First-principles data

the CH3 adsorbate on W(110) was studied in rev-vdW-DF2 (remark: this method missed its lab check), where its adsorption energy E_ads (negative = bound) equals -2.71 eV and its energy of formation from CH4(g) and H2(g) equals -0.25 eV. F* on a-SiO2, OH density 4.1 nm⁻² (areal density of adsorbates: 0.69 nm⁻²) was studied in RPBE-D3//r2SCAN+rVV10 (remark: the same calculation in r2SCAN+rVV10 missed its lab check; one small patch, and a learned potential made the glass; the surface is metastable, as it has a lower form; a bond of the surface opens), where its adsorption energy (negative if bound) equals -2.03 eV and its adsorption energy relative to ½ F2 equals -1.05 eV. SiH4 adsorbed on hydroxylated rutile SnO2(110), with 4.7 terminal OH and 4.7 bridging OH per nm² (coverage 0.78 per nm², intact) was studied in RPBE-D3//r2SCAN+rVV10 (remark: not checked against measurements; depends on the slab's thickness), where its adsorption energy (negative if bound) equals -0.22 eV. WOCl4 on the bare (010) surface of orthorhombic NiSi (Pnma, b the shortest lattice parameter) (undissociated, 0.89 molecules/nm²) was studied in rev-vdW-DF2 (remark: not checked against measurements; may include a relaxation of the slab itself; the thin slab distorts; the surface is metastable, as it has a lower form; at best metastable, as a reacted form is lower in r2SCAN+rVV10), where its adsorption energy (negative if bound) equals -2.93 eV. Within r2SCAN+rVV10, RuCpEt(CO)2 adsorbed on β-Si3N4(0001) with 6.0 F and 6.0 NH per nm² (undissociated, 0.67 molecules/nm²) (remark: not checked against measurements) is found to have an adsorption energy (negative if bound) of -0.71 eV. EtCOOH adsorbed on diamond(100)-(2×1), with one H on each dimer atom (coverage 0.99 per nm², intact) was studied in rev-vdW-DF2//r2SCAN+rVV10 (remark: not checked against measurements), where its adsorption energy (negative if bound) equals -0.31 eV. Within RPA@PBEsol//r2SCAN+rVV10, SiH2Cl2 adsorbed on Si(100)-(2×1) with one OH and one H per dimer, all OH on the same side of the row (undissociated, 0.85 molecules/nm²) (remark: not checked against measurements) is found to have an adsorption energy (negative if bound) of -0.35 eV. Within r2SCAN+rVV10//rev-vdW-DF2, the BHCl2 adsorbate on Rh(111) (remark: the same calculation in rev-vdW-DF2 missed its lab check; the slab's lower magnetic state isn't used) is found to have an adsorption energy E_ads (negative = bound) of -2.18 eV and a formation energy relative to HCl(g), BH3(g) and H2(g) of -3.95 eV. Within r2SCAN+rVV10, CH4 adsorbed on fluorinated bixbyite Y2O3(111) with 3.1 bridging F per nm² (undissociated, 0.52 molecules/nm²) (remark: not checked against measurements) is found to have an adsorption energy (negative if bound) of -0.31 eV. acetylacetone (enol) adsorbed on amorphous HfO2 with 6.7 OH per nm² (undissociated, 0.84 molecules/nm²) was studied in RPA@PBEsol//r2SCAN+rVV10 (remark: not checked against measurements; one small patch, and a learned potential made the glass), where its adsorption energy (negative if bound) equals -1.17 eV. the MoO2Br adsorbate on Mo(111) was studied in rev-vdW-DF2 (remark: this method missed its lab check), where its adsorption energy E_ads (negative = bound) equals -7.01 eV and its formation energy referenced to solid Mo and gas-phase HBr, H2O and H2 equals -5.30 eV. Within rev-vdW-DF2, AsH3 adsorbed on bare TiN(100) (coverage 0.86 per nm², intact) (remark: the same calculation in r2SCAN+rVV10 missed its lab check; the program warned about an electronic state) is found to have an adsorption energy (negative if bound) of -0.49 eV. N2O on an otherwise clean Ta(110) surface (undissociated, 0.81 molecules/nm²) was studied in rev-vdW-DF2 (remark: the same calculation in r2SCAN+rVV10 missed its lab check; at best metastable, as a reacted form is lower in r2SCAN+rVV10), where its adsorption energy (negative if bound) equals -3.48 eV. Within r2SCAN+rVV10//rev-vdW-DF2, the AlH3 adsorbate on Ir(111) (remark: the same calculation in rev-vdW-DF2 missed its lab check; a bond is so stretched that an adsorbate may be little more than its pieces) is found to have an adsorption energy E_ads (negative = bound) of -4.87 eV and a formation energy from bulk Al and gaseous H2 of -3.33 eV. Ga(NMe2)3 adsorbed on hydroxylated α-Al2O3(0001), with 15.3 bridging OH per nm² (coverage 0.73 per nm², intact) was studied in RPBE-D3//r2SCAN+rVV10 (remark: not checked against measurements; counts from the monomer, though the vapour can be largely dimers), where its adsorption energy (negative if bound) equals -1.55 eV. Si(nPr)(OMe)3 adsorbed on bare β-Mo2N(001) (undissociated, 0.69 molecules/nm²) was studied in rev-vdW-DF2 (remark: the same calculation in r2SCAN+rVV10 missed its lab check; the surface is metastable, as it has a lower form), where its adsorption energy (negative if bound) equals -2.11 eV. Ru(PhEt)(chd) adsorbed on Ru(0001) precovered with 7.5 O per nm² (1.59 nm² cell, PhEt: ethylbenzene, chd: 1,3-cyclohexadiene) was studied in RPBE//rev-vdW-DF2 (remark: the same calculation in rev-vdW-DF2 missed its lab check on clean surfaces), where its adsorption energy E_ads (negative = bound) equals 0.95 eV and its adsorption energy relative to that on the clean surface (positive = destabilized) equals 0.55 eV. Within RPBE//rev-vdW-DF2, Ru(tmm)(CO)3 adsorbed on Al-terminated RuAl(100) precovered with 1.9 tmm per nm² (1.61 nm² cell, tmm: trimethylenemethane) (remark: the same calculation in rev-vdW-DF2 missed its lab check on clean surfaces) is found to have an adsorption energy E_ads (negative = bound) of 0.17 eV and an adsorption energy relative to that on the clean surface (positive = destabilized) of 0.43 eV. TaCl5 adsorbed on bare CoSi2(111), ending in a Si-Co-Si trilayer (coverage 0.91 per nm², intact) was studied in r2SCAN+rVV10 (remark: not checked against measurements; at best metastable, as a reacted form is lower in r2SCAN+rVV10), where its adsorption energy (negative if bound) equals -1.51 eV. Within ωB97M-V//r2SCAN+rVV10, hexafluorobutadiene adsorbed on 4H-SiC(0001), with one OH on each top Si atom (undissociated, 1.02 molecules/nm²) (remark: not checked against measurements; an idealized termination) is found to have an adsorption energy (negative if bound) of -0.46 eV. Within vdW-DF2, ZrCp(NMe2)3 adsorbed on bare Pt(111) (undissociated, 0.94 molecules/nm²) (remark: the same calculation in r2SCAN+rVV10 missed its lab check) is found to have an adsorption energy (negative if bound) of -1.85 eV. Within ωB97M-V//r2SCAN+rVV10, SiH2(NHtBu)2 adsorbed on bare InP(110) (undissociated, 0.68 molecules/nm²) (remark: the same calculation in r2SCAN+rVV10 missed its lab check) is found to have an adsorption energy (negative if bound) of -1.48 eV. Within ωB97M-V//r2SCAN+rVV10, MoO2Cl2 on a GaN(0001) slab with NH2 on three out of four top Ga atoms and NH3 on the others (undissociated, 0.95 molecules/nm²) (remark: not checked against measurements; the slab has an unscreened polarization field) is found to have an adsorption energy (negative if bound) of -0.60 eV. SiH4 adsorbed at the bare (001) face of monoclinic WO3 (undissociated, 0.92 molecules/nm²) was studied in r2SCAN+rVV10 (remark: not checked against measurements; at best metastable, as a reacted form is lower in r2SCAN+rVV10), where its adsorption energy (negative if bound) equals -0.49 eV. Within RPBE-D3//r2SCAN+rVV10, TiCl4 on an a-Ta2O5 surface with an OH density of 4.7 nm⁻² (undissociated, 0.79 molecules/nm²) (remark: not checked against measurements; distant slab atoms move, so it may depend on the cell's size; one small patch, and a learned potential made the glass; the surface is metastable, as it has a lower form) is found to have an adsorption energy (negative if bound) of -0.99 eV. CH3CHCH2 on MnP-type RhSi(011), Si-terminated, in the b < a < c axis setting was studied in r2SCAN+rVV10//rev-vdW-DF2 (remark: the same calculation in rev-vdW-DF2 missed its lab check), where its adsorption energy E_ads (negative = bound) equals -1.10 eV and its energy of formation from CH4(g) and H2(g) equals 2.07 eV. pyridine adsorbate on a bare Ni(111) slab (undissociated, 1.20 molecules/nm²) was studied in r2SCAN+rVV10 (remark: this method missed its lab check), where its adsorption energy (negative if bound) equals -1.92 eV. Within r2SCAN+rVV10//rev-vdW-DF2, TiCpCl3 adsorbed on Al-terminated γ-TiAl(110) (remark: the same calculation in rev-vdW-DF2 missed its lab check; the energy of spin polarization is rev-vdW-DF2's; the slab's lower magnetic state isn't used) is found to have an adsorption energy E_ads (negative = bound) of -0.90 eV and a formation energy referenced to solid Ti and gas-phase CH4, HCl and H2 of 0.66 eV. Within r2SCAN+rVV10//rev-vdW-DF2, surface-bound SiClI3 on silicon-terminated C54-TiSi2(111) (remark: the same calculation in rev-vdW-DF2 missed its lab check) is found to have an adsorption energy E_ads (negative = bound) of -0.68 eV and a formation energy ΔE_f with respect to gaseous HCl, SiH4, HI and H2 of -3.54 eV. PF3 on Co/Si-terminated CoSi(100) in the presence of preadsorbed silicon (15.4 × 10¹⁴ atoms/cm²) (1.17 nm² of surface per periodic cell) was studied in r2SCAN+rVV10//rev-vdW-DF2 (remark: the same calculation in rev-vdW-DF2 missed its lab check on clean surfaces; the slab's lower magnetic state isn't used), where its adsorption energy E_ads (negative = bound) equals -0.53 eV and its adsorption energy relative to that on the clean surface (positive = destabilized) equals 1.69 eV. SiF4 on suspended monolayer hexagonal BN (undissociated, 0.74 molecules/nm²) was studied in r2SCAN+rVV10 (remark: not checked against measurements), where its adsorption energy (negative if bound) equals -0.26 eV. CH3N(CH3)CHCHN(CH3)CH3 adsorbed on Ni-terminated δ-Ni2Si(100) (axes b < a < c) was studied in RPBE//rev-vdW-DF2 (remark: the same calculation in rev-vdW-DF2 missed its lab check), where its adsorption energy E_ads (negative = bound) equals -0.69 eV and its formation energy relative to CH4(g), NH3(g) and H2(g) equals 7.35 eV.